{"formula": "Ge2Bi5", "sg": "P-3m1", "xc": "r2SCAN+rVV10", "V/N [Å3/atom]": 34}
{"formula": "SrTiNb2N5", "sg": "No. 11", "xc": "r2SCAN", "V/N [Å3/atom]": 14}
{"formula": "Sc2Ni3Si", "sg": "No. 194", "xc": "r2SCAN", "V/N [Å3/atom]": 14}
{"formula": "Pr2Cd6O8(O2)", "sg": "No. 14", "xc": "r2SCAN", "V/N [Å3/atom]": 15}